Simulation summary

## aqueous [Ce(C2O4)2(OH)(H2O)2]²⁻, distorted capped trigonal prismatic, doublet, ligand bound by 4 carboxyl O; ligand, in any protonation state: oxalate
B3LYP-D4/C-PCM with no outer waters results
highest harmonic wavenumber: 3836 cm-1

## CeF5(OH)²⁻ (aq), octahedral, singlet
B3LYP-D4/C-PCM with no outer waters results
highest harmonic wavenumber: 3792 cm-1

## aqueous-phase [B(C6H5O7)(OH)]−, tetrahedral, singlet, ligand bound by 1 alcohol O and 2 carboxyl O, protonated at carboxyl O; ligand, in any protonation state: citrate
B3LYP-D4/C-PCM with no outer waters results
highest harmonic wavenumber: 3823 cm-1

## aqueous [Hf(C6H8N3O2)(OH)3(H2O)], capped octahedral, singlet, ligand bound by 1 amine N, 1 carboxyl O and 1 ring N, protonated at ring N; ligand, in any protonation state: L-histidinate
B3LYP-D4/C-PCM with no outer waters results
highest harmonic wavenumber: 3837 cm-1

## aqueous-phase [Sb(C3H2O4)(OH)4]−, octahedral, singlet, ligand bound by 2 carboxyl O; ligand, in any protonation state: malonate
B3LYP-D4/C-PCM with no outer waters results
highest harmonic wavenumber: 3773 cm-1

## aqueous [Cr(C2H4NO2)(OH)(H2O)3]⁺, octahedral, quartet, ligand bound by 1 amine N and 1 carboxyl O; ligand, in any protonation state: glycinate
B3LYP-D4/C-PCM with no outer waters results
highest harmonic wavenumber: 3805 cm-1

## aqueous [Ce(CH3O3S)(H2O)8]²⁺ ion, tricapped trigonal prismatic, doublet, ligand bound by 1 sulfuryl O; ligand, in any protonation state: methanesulfonate
B3LYP-D4/C-PCM with no outer waters results
highest harmonic wavenumber: 3839 cm-1

## [Sn(NO3)(OH)(H2O)] in aqueous solution, roughly pyramidal, with the ion at the apex, singlet, ligand bound by 2 O; ligand, in any protonation state: nitrate
B3LYP-D4/C-PCM with no outer waters results
highest harmonic wavenumber: 3796 cm-1

## aqueous [La(C4H5O6)(H2O)7]²⁺ ion, square antiprismatic, singlet, ligand bound by 1 carboxyl O, protonated at alcohol O ×2 and carboxyl O; ligand, in any protonation state: L-tartrate
B3LYP-D4/C-PCM with no outer waters results
highest harmonic wavenumber: 3839 cm-1

## [Co(C3H4N2)2(H2O)4]3+ in water, octahedral, singlet, ligand bound by 2 ring N, protonated at ring N ×2; ligand, in any protonation state: pyrazole
B3LYP-D4/C-PCM with no outer waters results
highest harmonic wavenumber: 3769 cm-1